First-principles data

ThCl4 in I41/amd, Cl vacancy by r²SCAN+rVV10 with HSE06 band edges (remark: further charges may be stable) => transition level above valence band (+1/0) 4.09 eV, transition level below conduction band (+1/0) 1.23 eV
Sn₂Mg₂As₃P in C2, vacancy on the As sublattice, Wyck. 2a, frac. coords. 0 0.26 0 by r²SCAN+rVV10 with HSE06 band edges => transition level above valence band (+1/0) 0.52 eV, transition level below conduction band (+1/0) 0.96 eV, transition level above valence band (0/-1) 0.78 eV, transition level below conduction band (0/-1) 0.71 eV
Zn₂Si₂SbAs₃ in C2, vacancy on the Si sublattice by r²SCAN with HSE06 band edges (remark: further charges may be stable) => transition level above valence band (-2/-3) 1.23 eV, transition level below conduction band (-2/-3) 0.15 eV
ZnSr₂S₃ in Pnma, N atom occupying a S lattice site, Wyckoff position 4c at (0.01, 0.25, 0.4) by DFT-HSE06 => transition level above valence band (+3/+2) 0.20 eV, transition level below conduction band (+3/+2) 3.18 eV, transition level above valence band (0/-1) 1.31 eV, transition level below conduction band (0/-1) 2.07 eV
Ag₂BaS₂ in P3̄m1, vacancy on the S sublattice by DD-RSH-CAM (remark: further charges may be stable) => transition level above valence band (+2/0) 1.40 eV, transition level below conduction band (+2/0) 1.01 eV
ordered MgBr₀.₅Cl₁.₅ in R3̄m, interstitial Cl by DFT-HSE06 => transition level above valence band (+1/0) 2.06 eV, transition level below conduction band (+1/0) 4.46 eV, transition level above valence band (0/-1) 2.46 eV, transition level below conduction band (0/-1) 4.06 eV
WCa₃O₆ in R3̄, Ca-on-W antisite, 3b (0, 0, 0.5) by DD-RSH-CAM => transition level above valence band (0/-3) 3.59 eV, transition level below conduction band (0/-3) 2.86 eV, transition level above valence band (-3/-4) 4.26 eV, transition level below conduction band (-3/-4) 2.19 eV
BiO₄I in Pca2₁, C atom occupying an O lattice site, Wyck. 4a, frac. coords. 0.15 0.7 0.23 by DFT-HSE06 (remark: further charges may be stable) => transition level above valence band (+4/+2) 1.22 eV, transition level below conduction band (+4/+2) 2.32 eV, transition level above valence band (+2/-1) 2.21 eV, transition level below conduction band (+2/-1) 1.33 eV, transition level above valence band (-1/-2) 2.25 eV, transition level below conduction band (-1/-2) 1.29 eV
Al4SnSe7 in Pc, Si on Al's site, site 2a at 0 0.06 0 by r²SCAN+rVV10 with HSE06 band edges (remark: further charges may be stable) => transition level above valence band (+1/-1) 2.22 eV, transition level below conduction band (+1/-1) 0.99 eV
Al₂BiSe₄ in P4/nnc, N atom occupying a Se lattice site by r²SCAN+rVV10 with HSE06 band edges (remark: further charges may be stable) => transition level above valence band (+1/-1) 0.66 eV, transition level below conduction band (+1/-1) 2.36 eV
c-BN, C–vacancy defect pair (C_N–V_B) by DFT-r2SCAN (remark: C_N–v_B can rearrange into a lower defect) => transition level above valence band (0/-1) 1.49 eV, transition level above valence band (-1/-2) 2.21 eV
GeTe₂O₆ in P2₁/c, F atom occupying an O lattice site, 4e site (0.27, 0.71, 0.59) by DFT-HSE06 => transition level above valence band (+1/0) 3.28 eV, transition level below conduction band (+1/0) 2.10 eV, transition level above valence band (0/-1) 4.07 eV, transition level below conduction band (0/-1) 1.31 eV